Calculated properties

We ran HSE06 on Zn on the Ga site neighboring Si on the In site (ZnGa–SiIn) in CuAu-I ordered GaInAs2 (ordered alloy) (remark: shallow levels aren't counted) and found that its sole stable charge state q is 0 e.